First-principles data

## CuAl2-type In2Cu, +3% shear strain between [001] and [100]
DFT-HSE06 results
lowest ω_opt(Γ) (< 0 if imaginary): 68.05 cm-1

## ordered Ca2AsBr0.5I0.5 (R-3m, no. 166)
DFT-PBEsol results
lowest ω_opt(Γ) (< 0 if imaginary): 44.10 cm-1
mean high-frequency relative permittivity: 6.407
orientationally averaged refractive index in the long-wavelength limit: 2.531
double refraction (n_e − n_o): -0.167

## Ti2ZnSn (I-4m2, no. 119)
PET-OMat-S (machine-learned potential) results
lowest ω_opt(Γ) (< 0 if imaginary): 112.6 cm-1

## LuScNb2O8 (Cm, no. 8), on the lattice of LuAlNb2O8
DFT-HSE06 results
lowest ω_opt(Γ) (< 0 if imaginary): 72.81 cm-1